1. a-HfO2 with a surface OH coverage of 6.7 per nm², reaction O-H* + LaCp3 → O-La(C5H5)2* + CpH (LaCp3 = tris(cyclopentadienyl)lanthanum), 1.19 nm² surface unit cell, gas-phase pressure of 10 Pa: transition-state theory on r²SCAN+rVV10 (remark: not checked against measurements; one patch of a glass that a learned potential made) Arrhenius activation energy for desorption of the gaseous product at 250 °C 0.41 eV, log10 of the frequency factor for desorption of the gaseous product in s⁻¹ at 250 °C 16.3, log10 k_des (k_des in s⁻¹) for the gaseous product at 250 °C 12.4